{"compound": "fluorinated rutile SnO2(110) (9.3 F/nm²)", "system": "reaction Sn* + 4 F* + 2 H2(g) → Sn vacancy + SnH2F2(g) + 2 HF(g) at a top Sn atom (originally bonded to 5 O and 1 F), 1.29 nm² supercell", "method": "HSE06-D3(BJ)//r2SCAN+rVV10", "remark": "r2SCAN+rVV10 missed its lab check on which materials etch; sensitive to the slab's thickness", "net reaction energy per atom removed [eV]": 5.91}
{"compound": "α-AlF3(01-12) carrying one AlF3 adspecies", "system": "reaction Al* + 3 F* + SiCl4(g) → AlF2Cl(g) + SiFCl3(g) at the added Al atom (originally bonded to 5 F), 1.92 nm² supercell", "method": "ωB97M-V//r2SCAN+rVV10", "remark": "r2SCAN+rVV10 missed its lab check on which materials etch", "net reaction energy per atom removed [eV]": 3.01}
{"compound": "periodic bulk crystal of LaF3", "space_group": "P-3c1", "system": "etch reaction LaF3(s) + 3 HNMe2(g) → La(NMe2)3(g) + 3 HF(g)", "method": "HSE06-D3(BJ)//r2SCAN+rVV10", "remark": "only r2SCAN+rVV10 has a lab check's verdict", "net reaction energy per atom removed [eV]": 8.76}
{"compound": "ZnF2 (110)", "system": "reaction Zn* + 2 F* + 2 CH4(g) → Zn vacancy + Zn(CH3)2(g) + 2 HF(g) at a top Zn atom (originally bonded to 5 F), 1.65 nm² supercell", "method": "HSE06-D3(BJ)//r2SCAN+rVV10", "remark": "r2SCAN+rVV10 missed its lab check on which materials etch", "net reaction energy per atom removed [eV]": 5.21}
{"compound": "NiCl2 (10-14)", "system": "reaction Ni* + 2 Cl* + 2 HCOOH(g) → Ni vacancy + Ni(HCOO)2(g) + 2 HCl(g) at a top Ni atom (originally bonded to 5 Cl), 1.44 nm² supercell", "method": "HSE06-D3(BJ)//r2SCAN+rVV10", "remark": "r2SCAN+rVV10 missed its lab check on which materials etch; another spin state is close in energy", "net reaction energy per atom removed [eV]": 3.75}
{"compound": "fluorinated wurtzite ZnO(10-10), with 11.9 F per nm²", "system": "reaction Zn* + 2 F* + SiI4(g) → Zn vacancy + ZnFI(g) + SiFI3(g) at a top Zn atom (originally bonded to 4 F and 1 O), 1.34 nm² cell", "method": "HSE06-D3(BJ)//r2SCAN+rVV10", "remark": "r2SCAN+rVV10 missed its lab check on which materials etch; the surface is metastable, as it has a lower form", "net reaction energy per atom removed [eV]": 1.18}
{"compound": "ZrO2(-111) (monoclinic, fluorinated surface, 18.0 F/nm²)", "system": "reaction Zr* + 4 F* + 3 HNMe2(g) → Zr vacancy + ZrF(NMe2)3(g) + 3 HF(g) at a top Zr atom (originally bonded to already come out onto the surface, 6.4 Å from its site, and has 6 F), rebuilt surface, 1.33 nm² simulation cell", "method": "rev-vdW-DF2//r2SCAN+rVV10", "remark": "r2SCAN+rVV10 missed its lab check on which materials etch; the surface has many rebuilt forms, and lower ones may exist; the surface is metastable, as it has a lower form", "net reaction energy per atom removed [eV]": 5.41}
{"compound": "amorphous Al2O3 with 7.2 F per nm²", "system": "reaction Al* + 3 F* + 2 pyridine(g) → Al vacancy + AlF3(py)2(g) (py = pyridine) at a top Al atom (originally bonded to 2 O and 2 F), 1.11 nm² cell", "method": "rev-vdW-DF2//r2SCAN+rVV10", "remark": "not checked against measurements; one patch of a glass that a learned potential made; the surface is metastable, as it has a lower form", "net reaction energy per atom removed [eV]": 0.16}
{"compound": "HfF4 (100)", "system": "reaction Hf* + 4 F* + 4 Si(CH3)3(OCH3)(g) → Hf vacancy + Hf(OCH3)4(g) + 4 SiF(CH3)3(g) at a top Hf atom (originally bonded to 6 F), 1.52 nm² supercell", "method": "RPBE//r2SCAN+rVV10", "remark": "r2SCAN+rVV10 missed its lab check on which materials etch", "net reaction energy per atom removed [eV]": 0.45}
{"compound": "ZrO2(-111) (monoclinic, fluorinated surface, 18.0 F/nm²)", "system": "reaction Zr* + 4 F* + HNMe2(g) → Zr vacancy + ZrF3(NMe2)(g) + HF(g) at a top Zr atom (originally bonded to already come out onto the surface, 6.4 Å from its site, and has 6 F), rebuilt surface, 1.33 nm² simulation cell", "method": "r2SCAN+rVV10", "remark": "this method missed its lab check on which materials etch; the surface has many rebuilt forms, and lower ones may exist; the surface is metastable, as it has a lower form", "net reaction energy per atom removed [eV]": 3.66}
{"compound": "Cl-covered monoclinic HfO2(-111), 9.2 Cl atoms/nm²", "system": "reaction Hf* + 4 Cl* + 2 HNMe2(g) → Hf vacancy + HfCl2(NMe2)2(g) + 2 HCl(g) at a top Hf atom (originally bonded to 4 O and 3 Cl), 1.31 nm² supercell", "method": "r2SCAN+rVV10", "remark": "this method missed its lab check on which materials etch; includes the strain of a crowded layer; may include a rearrangement of the surface", "net reaction energy per atom removed [eV]": 3.15}
{"compound": "(100) face of β-ZrF4", "system": "reaction Zr* + 4 F* + 3 iPrOH(g) → Zr vacancy + ZrF(OiPr)3(g) + 3 HF(g) at a top Zr atom (originally bonded to 6 F), 1.54 nm² supercell", "method": "rev-vdW-DF2//r2SCAN+rVV10", "remark": "r2SCAN+rVV10 missed its lab check on which materials etch", "net reaction energy per atom removed [eV]": 3.73}
{"compound": "sixfold-coordinated site on GaF3(01-12)", "system": "reaction Ga* + 3 F* + Sn(acac)2(g) → Ga vacancy + GaF2(acac)(g) + SnF(acac)(g) at a top Ga atom (originally bonded to 6 F), 2.01 nm² supercell", "method": "r2SCAN+rVV10", "remark": "this method missed its lab check on which materials etch", "net reaction energy per atom removed [eV]": 3.35}
{"compound": "bulk NiF2", "space_group": "P42/mnm", "system": "etch reaction NiF2(s) + 2 Hacac(g) → Ni(acac)2(g) + 2 HF(g)", "method": "RPBE//r2SCAN+rVV10", "remark": "only r2SCAN+rVV10 has a lab check's verdict; another spin state is close in energy", "net reaction energy per atom removed [eV]": 0.13}
{"compound": "5-coordinated surface site of ScF3 (100)", "system": "reaction Sc* + 3 F* + 2 CH3OH(g) → Sc vacancy + ScF(OCH3)2(g) + 2 HF(g) at a top Sc atom (originally bonded to 5 F), 1.62 nm² supercell", "method": "r2SCAN+rVV10", "remark": "this method missed its lab check on which materials etch; the vacancy's form may be peculiar to r2SCAN+rVV10", "net reaction energy per atom removed [eV]": 6.45}
{"compound": "bulk Rh", "space_group": "Fm-3m", "system": "etch reaction Rh(s) + Hacac(g) → Rh(acac)(g) + 0.5 H2(g)", "method": "r2SCAN+rVV10", "remark": "another spin state is close in energy", "net reaction energy per atom removed [eV]": 4.23}